First-principles data

CHGNet 0.3.0 (machine-learned potential) gives potassium pentafluoromanganate(III) (P4/mmm, tetragonal) (remark: not the ground state) a volume of 18.5 Å³ per atom.
DFT-PBEsol gives P on the Te site (PTe) in Ag2Te2Se (P-1, triclinic) (1 out of 14) a lattice constant a of 4.130 Å, a lattice constant b of 4.131 Å, a lattice constant c of 8.776 Å, a mean distance from the doped site to its 4 nearest neighbours of 2.486 Å and a change in volume per atom of -1.176 %.